Within r2SCAN+U, a (100)-oriented surface of Mn3PdF8 (space group #3) is found to have a surface energy of 0.75 J/m2.

FeCo2Rh3 (space group #65) (double counting: fixed, bands: pbesol, kelvin: 600) was studied in PBEsol+DMFT at 600 K with a fixed double counting, paramagnetic, where its paramagnet's gap by DMFT equals 0.0 eV, its paramagnet's largest lasting local moment along one axis by DMFT equals 2.78 μB and its largest instantaneous local moment along one axis by DMFT equals 2.97 μB.

Mn4O5(OH)3 (space group #8) was studied in r2SCANh, where its theoretical band gap equals 1.38 eV.

Na4Li8Sn3Te2S10 (space group #5) was studied in HSEsol, where its theoretical least direct gap equals 1.68 eV and its density equals 2.91 g/cm³.

Lu2Co3Ru (space group #194) was studied in DFT-r2SCAN, where its theoretical band gap equals 0.00 eV.

GaHfSbO6 (space group P21/c) was studied in r2SCAN+rVV10, where its density equals 7.83 g/cm³.

Within DFT-r2SCAN, Mn5TeCl9 (space group #18) is found to have a shear modulus of 20 GPa and a Young's modulus of 52 GPa.

TaFe3 (space group #63) was studied in DFT-r2SCAN, where its theoretical band gap equals 0.00 eV.

Within DFT-r2SCAN, HgSc2S4 (space group Fd-3m) is found to have a theoretical band gap of 0.54 eV.

Within DFT-r2SCAN, YNiSi (space group #187) is found to have a bulk modulus of 112 GPa.

FeHfZrS5 (space group #13) was studied in r2SCAN+rVV10, where its density equals 4.66 g/cm³, its energy above competing phases equals 10 meV/atom, its cohesive energy equals 5.60 eV/atom and its states at Fermi level equals 0.11 per eV per atom.

CuZnV2O6 (space group Cc) was studied in r2SCAN+U, where its volume equals 12.1 Å³/atom.

Bi2Se3 (space group #12) was studied in r2SCAN+D4, where its formation energy equals -0.41 eV/atom. When Bi2Se3 (R-3m) is measured, the formation enthalpy is -140.2 kJ/mol (298 K).

Rh4O3 (space group #47) was studied in DFT-r2SCAN, where its formation energy equals -0.56 eV/atom.

Within r2SCAN+rVV10, CuPtSe2 (space group #131) is found to have a magnetic moment of 0.00 μB/atom.

Within DFT-r2SCAN, NbBO4 (space group #88) is found to have a bulk modulus of 297 GPa.

Sr2WO4S (space group #13) was studied in DFT-r2SCAN, where its formation energy equals -2.70 eV/atom.

HfS2 (space group #194) was studied in r2SCAN+rVV10, where its shear modulus equals 22 GPa and its Young's modulus equals 56 GPa.

2H-WTe2 (space group P63/mmc) was studied in the RPA on formation and cohesion (on r2SCAN's orbitals), where its cohesive energy by the RPA equals 4.44 eV per atom and its formation energy by the RPA equals -0.15 eV per atom. Experimentally, WTe2 (Pmn21) has a formation enthalpy of -38 kJ/mol (single crystal, 298.15 K, fluorine combustion calorimetry).

Within DFT-r2SCAN, Y2IrO5 (space group #14) is found to have a volume of 12.6 Å³/atom.

Within r2SCAN+U, TlFeO2 (space group #46) is found to have a magnetic moment of 0.00 μB/atom.

Within DFT-r2SCAN, Mn3CSb (space group #166) is found to have a shear modulus of 57 GPa and a Young's modulus of 139 GPa.

Within optB88-vdW, Sb2Te3 (space group #62) is found to have a magnetic moment of 0.00 μB/atom.

Within r2SCAN+rVV10, BeGeW2Te6 (space group #8) is found to have a magnetic moment of 0.12 μB/atom.